First-principles data

We ran rSCAN on K2PtF6 (Fm-3m) and found that its computed band gap Eg is 3.27 eV.

When CuAl (Pm-3m) is calculated with BEEF-vdW, the computed band gap Eg is 0.00 eV. In experiments on CuAl (body-centered orthorhombic), the band gap is 0 eV (metallic, no gap).